| Compound | Symmetry | Case | Functional | Remark | Substitution energy [eV] |
|---|---|---|---|---|---|
| CaNi3Si2 | #191 | Zn dopant on a Si site, site fraction 1/12 | DFT-HSE06 | - | 0.86 |
| Sc5AgS8 | #119 | P dopant on a S site (next to 4 Sc), site fraction 1/16 | DFT-PBEsol | - | 2.98 |
| A15 V3Au | - | As dopant on a vanadium site, site fraction 1/24 | PET-OMAD-S (machine-learned potential) | - | 0.16 |
| In3Ga2N5 | #119 | O dopant on a N site (next to 4 Ga), site fraction 1/25 | r2SCAN+rVV10 | - | -2.01 |
| La7RuPt4 | #8 | Ni dopant on a Pt site (site 4 of 4), site fraction 1/12 | MACE-MPA-0 (machine-learned potential) | - | 1.84 |
| Mo5B3 | #69 | Ga dopant on a B site (10-fold site), site fraction 1/12 | SG4 | - | 0.75 |
| Ag2HgGeTe4 | #82 | Cd dopant on a Hg site, site fraction 1/4 | r2SCAN+D3(BJ) | - | -0.66 |
| PdAgF4 | #15 | Cl dopant on a F site (2-fold site), site fraction 1/16 | DFT-HSE06 | doubtful: it includes the strain energy of another functional's geometry | 0.12 |
| La2Cu2P3 | #2 | Sb dopant on a P site (8-fold site), site fraction 1/12 | DFT (LDA) | doubtful: it includes the strain energy of another functional's geometry | 1.07 |
| Sn2GeSi11 | Cm | In substituting for Sn (site 1 of 2), 1 in 6 | DFT-PBEsol | - | 0.40 |
| Sc5Si3 | P63/mcm | Fe substituting for Si, 1 in 12 | PET-OMat-S (machine-learned potential) | - | 2.33 |
| ilmenite-type ZnGeO3 | R-3 | Nb substituting for Zn, 1 in 8 | DFT-HSE06 | doubtful: it includes the strain energy of another functional's geometry | 1.14 |
| Zr5Te4 | #87 | Cd dopant on a Zr site (12-fold site), site fraction 1/15 | DFT-PBEsol | - | 0.92 |
| ZrSn4S6Se4 | P3m1 | Te substituting for S (site 4 of 6), 1 in 18 | PET-OMat-S+D3(BJ) (machine-learned potential) | - | 0.80 |
| auricupride (AuCu3) | - | Ni dopant on an Au site, site fraction 1/8 | DFT-PBEsol | doubtful | 0.20 |
| HPb2PF10 | #2 | Ge dopant on a Pb site, site fraction 1/4 | r2SCAN+rVV10 | - | 1.49 |
| SnSb2Te4 | R-3m | Tl substituting for Sn, 1 in 4 | rVV10 | - | 0.20 |
| Sr2Au3Sn4Ge | #21 | Pt dopant on an Au site (5-fold site), site fraction 1/9 | PET-OMat-S (machine-learned potential) | - | -0.69 |
| NbMoRuC | #187 | Ta dopant on a Nb site, site fraction 1/8 | DFT (LDA) | doubtful: it includes the strain energy of another functional's geometry | -0.24 |
| Mo4S2Se3Te3 | #1 | As dopant on a Te site (site 3 of 3), site fraction 1/6 | rVV10 | doubtful: it relaxed to a cell whose proportions differ from the given one's by over 8% | 0.61 |
| Hg3Zn2Te5 | C2 | Ag substituting for Hg (site 2 of 2), 1 in 9 | DFT-r2SCAN | - | 0.59 |
| TiSnTaSe6 | #156 | Al dopant on a Sn site, site fraction 1/4 | PET-OMat-S (machine-learned potential) | doubtful: it includes the strain energy of another functional's geometry | -1.17 |
| HfZr5TiN7 | #8 | C dopant on a N site (site 6 of 7), site fraction 1/21 | DFT-HSE06 | - | 1.26 |
| Ir5Rh3 | Cmmm | Pt substituting for Rh (next to 10 Ir and 2 Rh), 1 in 12 | rev-vdW-DF2 | doubtful: it includes the strain energy of another functional's geometry | 0.28 |
| Pt4Ag5 | #139 | Zn dopant on a Pt site, site fraction 1/12 | DFT-PBEsol | doubtful | -1.07 |
| Hg7ZnTe8 | #6 | P dopant on a Te site (site 4 of 8), site fraction 1/16 | r2SCAN+SOC | doubtful: it includes the strain energy of another functional's geometry | 0.87 |
| Ti6Al7 | #166 | Ge dopant on an Al site (6-fold site), site fraction 1/28 | TM | doubtful: it includes the strain energy of another functional's geometry | -0.02 |
| VSn2PtSe8 | P2/m | N substituting for Se (next to 1 Pt and 2 Sn), 1 in 16 | rVV10 | - | 2.44 |
| CsCl-type CoSi | - | Cu dopant on a Si site, site fraction 1/16 | DFT-r2SCAN | doubtful: it includes the strain energy of another functional's geometry | -0.76 |
| Ta5Te2 | - | Sb dopant on a Ta site (next to 13 Ta and 1 Te) in a sheet, site fraction 1/20 | optB88-vdW | doubtful: it includes the strain energy of another functional's geometry | 1.07 |
| BaGaAl | #129 | Hg dopant on a Ga site, site fraction 1/8 | PET-OMat-S (machine-learned potential) | - | 0.16 |
| RuPt2NiAl4 | #139 | Ag dopant on a Ni site, site fraction 1/4 | DFT-HSE06 | - | 1.37 |